Simulation summary

Formula  Space group  Case  Functional  Remark  WF [eV]
Al2SmZn2 (100) surface  I4/mmm  4.1 Å thick  GGA-PBEsol  not the ground state  3.8
La3IrPt  C2/m  (110) surface, 8.2 Å film  r2SCAN+SOC  -  2.8
IrCo  P-3m1  (10-10) surface, 9.2 Å film  HISS  doubtful  5.0
AgCl6InK (100) surface  C2  3.5 Å thick  r2SCAN+SOC  -  6.4